Calculated properties

* Ag2 Cu3 Pt1 in P-3m1: DFT-HSE06 bulk elastic modulus 128 GPa
* Sn5GeSi3C3 in Cm, +1% biaxial strain in the (010) plane: DFT-PBEsol (remark: without LO-TO splitting) highest-frequency Γ mode without LO–TO splitting 560 1/cm
* Au1 Pt1 Y2 in P4/mmm, on the lattice of Ca2PtAu: SCAN (remark: doubtful) DOS within ~0.2 eV of EF 0.619 states/eV per atom, ⟨vF⟩ 6.216 10⁵ m/s
* Cs1 O8 S2 Sc1 in P-3m1: DFT-PBEsol low-frequency dielectric constant 7.6